MgSc2Pt2 (space group Immm) by DFT-r2SCAN -> a-axis length 4.342 angstrom, unit-cell parameter b 5.652 angstrom, unit-cell edge length c 7.667 angstrom, mass per unit volume 8.901 g/cc, mean nearest-neighbour distance 2.683 angstrom